{"formula": "tetragonal Sr₃Zr₂O₇", "sg": "I4/mmm", "xc": "r²SCAN", "electron eff. mass (ab plane) [m_e]": 0.38, "me* along c [m_e]": 49}
{"formula": "triclinic C₁₁H₁₀AuCl₄N", "sg": "P-1", "xc": "r²SCAN+rVV10", "a-axis electron effective mass [m_e]": 0.33, "effective mass of electrons (2° from the normal to the a–c plane) [m_e]": 18}
{"formula": "orthorhombic Ni₂(SeO₃)F₂", "sg": "Pnma", "xc": "r²SCAN+U", "electron mass parallel to the b-axis [m_e]": 1.7, "a-axis electron effective mass [m_e]": 1.8, "me* along c [m_e]": 2.3}
{"formula": "Mn3TiP6Te2O24", "sg": "R3", "xc": "r²SCAN+U", "electron eff. mass (ab plane) [m_e]": 22, "me* along c [m_e]": 6.2}
{"formula": "monoclinic LaAlTe₂", "sg": "Pm", "xc": "r²SCAN+rVV10", "electron effective mass me* at 6° from a [m_e]": 0.28, "electron mass parallel to the b-axis [m_e]": 0.53, "me* at 6° from the ab-plane normal [m_e]": 0.93}
{"formula": "orthorhombic C₇H₁₆N₂O₉", "sg": "P2₁2₁2", "xc": "r²SCAN+rVV10", "me* along c [m_e]": 3.5, "a-axis electron effective mass [m_e]": 9.8}
{"formula": "monoclinic CsLaSiSe₄", "sg": "P2₁", "xc": "r²SCAN+rVV10", "electron mass parallel to the b-axis [m_e]": 0.72, "a-axis electron effective mass [m_e]": 1.6, "electron effective mass perpendicular to the ab plane [m_e]": 7.5}
{"formula": "triclinic MgFe₃Cr₂V(PO₄)₆", "sg": "P1", "xc": "r²SCAN+U", "effective electron mass at 5° to the [101] direction [m_e]": 25}
{"formula": "Na5Li3Ti5O14", "sg": "P1", "xc": "r²SCAN", "effective electron mass at 5° to the a* axis [m_e]": 4.8, "effective electron mass at 6° to the [011] direction [m_e]": 5.9, "effective electron mass at 13° to the [01−1] direction [m_e]": 14}
{"formula": "monoclinic RbNbSBr₄", "sg": "C2", "xc": "r²SCAN+rVV10", "effective mass of electrons at an angle of 6° to the crystallographic c axis [m_e]": 0.74, "effective electron mass at 6° to the a* axis [m_e]": 3.8, "electron mass parallel to the b-axis [m_e]": 7.0}
{"formula": "triclinic Bi₆ZnO₄(AsO₄)₄", "sg": "P1", "xc": "r²SCAN", "electron effective mass me* at 13° from a [m_e]": 0.65, "effective electron mass at 18° to the [01−1] direction [m_e]": 1.3, "effective mass of electrons (12° from the normal to the a–c plane) [m_e]": 4.6}
{"formula": "tetragonal Ca₄PbPo₅", "sg": "I4/mmm", "xc": "r²SCAN+rVV10", "electron eff. mass (ab plane) [m_e]": 0.099}